First-principles data

## In2Sn (C2/m)
r2SCAN results
electronic density of states at the Fermi level N(EF): 0.44 per eV per atom

## YSc2MgN (P4/mmm)
r2SCAN results
electronic density of states at the Fermi level N(EF): 0.74 per eV per atom